[PBE] Zn2PI (P3m1) (remark: doubtful: it includes the strain energy of another functional's geometry): ΔEf = -0.34 eV atom⁻¹
[PBEsol] In6P5As (C222): ΔEf = -0.22 eV atom⁻¹
[PBE] AlZr2N MAX phase: ΔEf = -1.12 eV atom⁻¹
[PBE+D2] Al3Ga5N3SbAs4 (P3m1) (remark: doubtful: it includes the strain energy of another functional's geometry): ΔEf = -0.19 eV atom⁻¹